BaCaPF in P4/nmm by BEEF-vdW => electron band mass 1.21 m0
trigonal SrMg₂H₆ in P3̄1m by PBEsol => electron band mass 0.50 m0
BaSr3Mg2P4 in Cm by PBEsol => electron band mass 0.41 m0
rhombohedral LaInS₂ in R3̄m by PBEsol (remark: doubtful) => electron band mass 1.19 m0